Computed values

Within PET-OMat-S+D3(BJ) (machine-learned potential), ordered Cd₀.₁₂₅Hg₀.₃₇₅Zn₀.₅Se (P3m1, #156) is found to have a volume of 25.9 Å³ per atom.

Within vdW-DF2, RuAu₃ (Cmmm, #65) (on the lattice of RuRh3) is found to have a density of states within about 0.2 eV of the Fermi level of 0.862 states/eV per atom and a mean Fermi velocity of 3.550 10⁵ m/s.